Computed values

## Pt₈AgAu (P2/m)
DFT (r2SCAN) results
E_form: 0.00 eV atom⁻¹

## Ti₄AlC₂S (P-6m2)
WC results
E_form: -1.12 eV atom⁻¹

## RbSnSb (R3m)
vdW-DF2 results
E_form: -0.45 eV atom⁻¹

## Hf₂Zr₂CN₃ (P-3m1)
r²SCAN+rVV10 results
E_form: -1.77 eV atom⁻¹

## MgScCu (I4mm)
DFT (PBEsol) results
E_form: -0.12 eV atom⁻¹

## BaNiBiO₆ (P312)
WC results
remark: doubtful: it includes the strain energy of another functional's geometry
E_form: -1.17 eV atom⁻¹

## InGa₃PSb₂As (Pmm2)
vdW-DF3-opt1 results
E_form: -0.16 eV atom⁻¹

## Zn₃RhGa₂ (Immm)
DFT (r2SCAN) results
E_form: -0.19 eV atom⁻¹